formula & system & theory & cell volume per atom [Å³ per atom] \\
\hline
cubic aluminium phosphide & uniaxial strain ε = -0.8% along [110] & GFN1-xTB (tight binding) & 21 \\